Simulation summary

crystal; symmetry; case; functional; remark; result
Ru(10-10) with 1.1 Cl per nm² on its terrace; -; etch step *RuOCl + *Cl → RuOCl2(g) (the Ru is an adatom, and takes Cl from the terrace), 0.92 nm² cell; RPBE//r²SCAN+rVV10; "not checked against measurements; its electronic state is in doubt; r2SCAN+rVV10's magnetism here may be an artefact"; surface reaction energy before product desorption 0.42 eV
Ta; Im-3m; P–vacancy complex, vacancy creation plus P insertion beside 14 Ta, PH3 dissociating to supply P and give off H2; PBEsol on rescaled r²SCAN geometries; not checked against measurements; "solution energy without ZPE correction -0.58 eV; impurity solution energy after r2SCAN zero-point correction -0.78 eV"
vapor-phase protolysis WOF4 + HN(CH3)2 -> WO(N(CH3)2)F3 + HF; -; -; ωB97X-D3(BJ); -; "ΔS‡(298 K, 1 bar) relative to separated reactants on the singlet surface -158.8 J/(mol K); ΔZPVE from the separated reactants to the singlet TS -1.0 kJ mol⁻¹"
Al2SbAs; P-4m2; substitutional Co on the Al site, ordered phase of the alloy; DFT-HSE06; this method missed its lab check on levels; PL band width W(300 K) for electron capture by the 0 state 0.24 eV
Mo(C6H6)2 adsorbed on the silicon-terminated (112) face of tetragonal MoSi2 already covered with 4.8 hydrogen atoms per square nanometer; -; slab area 1.65 × 10⁻¹⁴ cm² per cell; rev-vdW-DF2; this method missed its lab check on clean surfaces; "ΔE_ads (negative for stable adsorption) -1.11 eV; ΔE_ads relative to the clean surface (positive = weaker adsorption) -0.07 eV"
gaseous Hf(NMe2)2(OEt); -; name: bis(dimethylamido)(ethoxo)hafnium; binary-encounter-Bethe (BEB) theory on G0W0 levels//ωB97X-D3(BJ); not checked against measurements; "peak total electron-impact ionisation cross-section 31.1 Å²; electron kinetic energy at the ionisation cross-section peak (E_peak) 72 eV"
bare monoclinic HfO2(-111); -; C atom (bonded to H, O and 2 C) of intact adsorbed AlMe2(OiPr), coverage 0.76 per nm²; HSE06 ΔSCF on r²SCAN+rVV10 geometries; not checked against measurements; C 1s binding energy shift relative to C bonded to H, O and 2 C in gas-phase AlMe2(OiPr) -0.04 eV
B substituting for Si at the Σ3 (112)[1-10] symmetric tilt grain boundary in diamond-cubic Si; -; charge -1, one solute atom per 1.45 nm²; DFT-r2SCAN; "not checked against measurements; no finite-size charge correction; its zero is rough, as the thin grains aren't like the bulk"; segregation energy at the most stable site, relative to a substitutional site in bulk Si (negative = favorable segregation) -0.26 eV
amorphous ZrSiO4; -; one N2 molecule, at one cell's bottleneck, centred 1.91 Å from the nearest atom of the undisturbed glass, closest contact N to O 2.21 Å; rev-vdW-DF2 on r²SCAN+rVV10 geometries; "not checked against measurements; a learned potential made the glass; bonds of the glass change; what the saddle joins is unconfirmed; the barrier is only a lower bound for its path"; "activation energy for permeation, from the gas phase to the top of the easiest path through the glass 2.32 eV; migration barrier from the lowest-energy site to the highest saddle point on the most favorable path through the glass 2.01 eV"
a Ga dangling bond (backed by two As and one O) near the interface of Al2O3 on cation-terminated In0.5Ga0.5As(001); -; 0.5 Å into the In0.5Ga0.5As from interface 1, the upper cation-terminated (001) face of In0.5Ga0.5As against Al2O3, total charge 0, reaction: among the atoms of Ga• + NH3, a step that breaks N-H and forms Ga-H and Al-O; HISS + transition-state theory with a kT/h prefactor; "one path at one site in one model; a more direct path may be much lower; an end point may not be fully relaxed; not checked against measurements"; "base-10 logarithm of the zero-point-corrected forward rate in s⁻¹ at 125 °C -7.5; base-10 logarithm of the zero-point-corrected forward rate in s⁻¹ at 400 °C 1.0"
amorphous phase of In-Ga-Zn-O with 4:1:1 cation stoichiometry; -; O atom (of those within 4 Å) whose 1s level changes most at an O vacancy (charge +2); HSE06 on r²SCAN geometries; "such values missed their lab check; a learned potential made the glass; some sites include a lasting rearrangement of the glass"; "¹⁷O quadrupole coupling constant magnitude C_Q averaged over the 5 sites where the ¹⁷O bonds to 3 In 5.41 MHz; ¹⁷O quadrupole coupling constant magnitude C_Q averaged over the 6 sites where the ¹⁷O bonds to 4 In 2.22 MHz; mean abs(C_Q) of ¹⁷O over 4 sites coordinated by 1 In, 1 Ga and 1 Zn 5.19 MHz"
intact Si-N bond near the Si3N4/Si interface on the (001) face; -; 1.7 Å into the amorphous Si3N4 from interface 2, total charge 0, reaction: among the atoms of Si-N + H2, a step that breaks H-H and forms Si-H and N-H; HISS; "one path at one site in one model; not checked against measurements"; reaction energy 1.42 eV
Si2N2O; Cmc21; N vacancy adjacent to substitutional F on the O site, defect charge -1, C1 point symmetry; DFT-r2SCAN; -; "d(F–Si) at the defect 1.677 Å; total magnetic moment (spin contribution) 1 μ_B"
substitutional Ag on Al sites at the Σ3 (111)[1-10] STGB in CsCl-structured NiAl; -; GB solute coverage = 3.52 atoms nm⁻²; PBEsol + Landauer transport; "the same calculation in r2SCAN missed its lab check on pure metals' clean boundaries; may not be converged"; "excess specific resistance relative to the clean boundary 0.126 fΩ m²; areal resistance 0.805 fΩ m²; average probability of electron reflection 46.6 %; Landauer–Büttiker conductance per unit area 0.5787 ×10¹⁵ S/m²"
HfSiO4; I41/amd; vacancy-mediated S diffusion on the O sublattice, path: the lowest for long-range travel, charge +2; DFT-PBEsol; not checked against measurements; "lowest principal component of the activation elastic dipole tensor, transition state minus the orientation average of the ground state (positive if the crystal expands) -10.0 eV; intermediate principal value of the saddle-point elastic dipole tensor relative to the orientation-averaged ground state (positive = expansive) 11.3 eV; maximum eigenvalue of the elastic dipole difference P_saddle − ⟨P_gs⟩, with ⟨ ⟩ the average over orientations (positive = expansive) 17.9 eV"
interstitial In near the interface of amorphous HfO2 on amorphous InGaZn4O7; -; 0.4 Å into the amorphous HfO2 from interface 1, bonded to 4 O at charge +3, bonded to 3 O at charge +1; TASK; "one site in one model; a metastable level in HSE06; includes a wider rearrangement of the stack; the defect moves or rebonds away from this site; not converged with the cell's size; the same calculation in HSE06 missed its lab check"; (+2/+1) charge transition level above the VBM of amorphous InGaZn4O7 2.18 eV
aqueous conversion of [V(C6H5O7)(H2O)3] (octahedral, triplet, ligand bound by 1 alcohol O and 2 carboxyl O, protonated at carboxyl O) to [V(C6H5O7)(H2O)4] (capped trigonal prismatic, triplet, ligand bound by 1 alcohol O and 2 carboxyl O, protonated at carboxyl O); -; "balanced by liquid water; ligand, in any protonation state: citrate"; ωB97M-V/SMD//B3LYP-D4 with no outer waters; not checked against measurements; change in standard Gibbs free energy at 25 °C 30.7 kJ mol⁻¹
H2 adsorbed on the silicon-terminated (112) face of tetragonal WSi2 already covered with 9.6 hydrogen atoms per square nanometer; -; slab area 1.24 × 10⁻¹⁴ cm² per cell; optB88-vdW//rev-vdW-DF2; the same calculation in rev-vdW-DF2 missed its lab check on clean surfaces; "ΔE_ads (negative for stable adsorption) -0.10 eV; ΔE_ads relative to the clean surface (positive = weaker adsorption) -0.02 eV"
α-cristobalite SiO2(101) with a single-silanol density of 4.9 nm⁻²; -; "band of the O-H stretch of weakly hydrogen-bonded OH bonded to Si (the higher in wavenumber of 2 such; 3 modes per cell) at the reacting site before the step O-H* + HfCp2Cl2 → O-Hf(C5H5)2Cl* + HCl, computational cell 1.6 nm² in area"; r²SCAN+rVV10; not checked against measurements; IR band intensity per simulation cell (electric field along the surface normal) 11 km/mol
gas-phase reaction Mo(N(CH3)2)4 + C6H5OH → Mo(OC6H5)(N(CH3)2)3 + HN(CH3)2; -; "second reactant: a molecular model of a phenolic hydroxyl; surface modeled: an oxidised carbon mask, or a resist"; ωB97M-V//ωB97X-D3(BJ); -; "transmission coefficient κ (Eckart tunneling, highest TS, 100 °C) 1; transmission coefficient κ (Eckart tunneling, highest TS, 200 °C) 1; transmission coefficient κ (Eckart tunneling, highest TS, 300 °C) 1; transmission coefficient κ (Eckart tunneling, highest TS, 400 °C) 1"
zinc-blende GaP; F-43m; N on P's site next to a vacancy of P, charge -1, C1 symmetry, local vibrational mode: the 3rd highest of 3; DFT-r2SCAN; -; "ν_harm 441 cm^-1; harmonic wavenumber for a supercell of 64 lattice sites with single-k-point sampling 448 cm^-1; harmonic LVM frequency (defect nitrogen as ¹⁵N instead of ¹⁴N) 428 cm^-1"
diamond (C); -; Li at a substitutional site, charge 0, spin 3/2, about C3v symmetry, nucleus: C with 4 C at 1.53 to 1.55 Å, 4.52 Å from the atom with the most spin, mean of 6 alike; r²SCAN on HSE06 geometries; in a test radical the isotropic part was over 25% off the all-electron value; "¹³C Fermi contact term a 9.71 MHz; b(¹³C) (where A∥ = a + 2b) 1.81 MHz"
non-crystalline InGaZnO4; -; "In atom (neighbours O at 2.12, 2.12, 2.13, 2.14 and 2.22 Å; nearest metal Zn at 3.12 Å; 5.06 Å from the defect) at an O vacancy with one H 4.1 Å away (charge 0; as H on metal; the missing O was bonded to 2 In, 1 Ga and 1 Zn; the metals nearest to the vacant site are In at 1.9 Å, In at 2.1 Å, Zn at 2.2 Å, Ga at 3.3 Å and Ga at 3.4 Å)"; LAK on r²SCAN geometries; "not checked against measurements; a learned potential made the glass; it may ionize in a larger cell; the isotropic part lacks core polarization; this form is never the stable one in HSE06"; "Fermi contact term for ¹¹⁵In 93.0 MHz; A_min(¹¹⁵In) (hyperfine principal value of smallest magnitude) 92.0 MHz; principal ¹¹⁵In hyperfine coupling constant of intermediate magnitude 92.0 MHz; largest-magnitude principal value of the ¹¹⁵In hyperfine tensor 94.0 MHz"
GaAs (111)A (clean, 2x2 reconstruction); -; "reaction Zn(C2H5)2(g) → ZnC2H5* + C2H5* (dissociative adsorption; ZnC2H5 goes to the As atom and C2H5 to the Ga atom) at two bonded surface atoms (bare Ga and bare As), slab model with a 1.66 nm² lateral cell"; ωB97M-V//r²SCAN+rVV10; not checked against measurements; "precursor-state adsorption energy before reaction (negative = bound) -0.68 eV; reaction energy from separated reactants to product -1.90 eV"